DFT results

O vacancy with 2 added H atoms near the amorphous Al2O3/amorphous SiO2 interface, depth in a-Al2O3 = 1.2 Å, relative to interface 1 by TASK (remark: one site in one model; the passivant doesn't stay bonded at the defect; includes a wider rearrangement of the stack; an unsure charge correction; the same calculation in HSE06 missed its lab check) → Fermi level above the amorphous Al2O3 VBM at which charge states +4 and +2 have equal formation energy 2.14 eV